Computed values

Formula	Space group	Case	Method	Remark	Result
amorphous indium gallium oxide with an atomic In:Ga ratio of 1:5	-	O atom (bonded to 3 Ga; 2.69 Å from the defect) at an O vacancy holding one H (charge +1; as H on metal; the missing O was bonded to 4 Ga; nearest metals Ga at 1.9 Å, Ga at 2.2 Å, Ga at 2.3 Å, Ga at 2.5 Å and Ga at 3.3 Å)	LAK on r²SCAN geometries	such values missed their lab check; a learned potential made the glass	¹⁷O quadrupolar coupling constant C_Q 5.89 MHz
amorphous Al2O3/amorphous InGaZnO4 heterostructure	-	In atom (bonded to 5 O at 2.08 to 2.26 Å; 5.6 Å from the defect's centre; 1.1 Å into the amorphous InGaZnO4 from the interface) at an O vacancy with added H (charge +3; 0.4 Å into the amorphous InGaZnO4 from the interface) in a stack	PBEsol ΔSCF on HSE06 geometries	atoms' shifts narrowly missed their lab check; one small model of the interface; includes a wider rearrangement of the stack; an unsure alignment; atoms move off their sites; the passivant doesn't stay bonded at the defect	In 3d BE shift vs. the same atom without the defect 0.64 eV; initial-state component of the In 3d CLS vs. the same atom in the defect-free cell 0.77 eV; final-state contribution to the In 3d core-level shift relative to the same atom without the defect -0.13 eV
titanium monosilicide	Pnma, orthorhombic	vacancy-mediated migration of Y, replacing titanium, paired with a titanium vacancy, with b < c < a	r²SCAN	not checked against measurements; activation energies built on it missed their lab check	migration energy along [010] 3.36 eV; upper bound on the barrier to 3D long-range migration, E_m 3.87 eV; energy of the highest solute–vacancy exchange transition state above the lowest-energy solute–vacancy pair 2.95 eV
α-cristobalite SiO2(101) with 4.9 single silanols per nm²	-	reaction O-AlMe2* + AcOH → O-AlMe(OAc)* + CH4 (co-reactant's ligand exchange; following O-H* + AlMe3 → O-AlMe2* + CH4; the grafted Al is bonded to one O and one OH of the surface), 1.63 nm² cell	RPBE//r²SCAN+rVV10	not checked against measurements; includes a rearrangement of the surface	reactant adsorption energy (negative if bound) -0.41 eV